DFT results

1. Ba3NbO9TaZn (P3m1): evGW0@r²SCAN calculated bandgap 5.06 eV
2. B2F8Pd (C2/m): HSE06 (remark: doubtful: a missing or small moment may come from starting with too little spin, or none) calculated bandgap 2.51 eV
3. Mg2O8P2Sr (R-3): AM05 calculated bandgap 5.58 eV
4. CdLaPSe (R-3m): r²SCANh calculated bandgap 1.58 eV
5. Al2Li (Fm-3m): HSEsol calculated bandgap 0.00 eV
6. Sc3Y2Ga2N7 (R3m), +1.2% biaxial strain in the (0001) plane: HSE06 calculated bandgap 1.40 eV
7. ordered Pb3Ge2Se2Te0.5S2.5 (Pm): r2SCAN calculated bandgap 0.59 eV
8. AsITe (P3m1): GW (G0W0 from r²SCAN) calculated bandgap 1.50 eV